Calculated properties

Task: estimate the PET-OMAD-S (machine-learned potential) result for CsRbKIrBr6 (F-43m) (remark: doubtful: the cell and its end members may not have kept one structure).
Answer: ΔE_mix vs. Fm-3m Cs2KIrBr6 and Fm-3m Rb2KIrBr6 0.223 meV per atom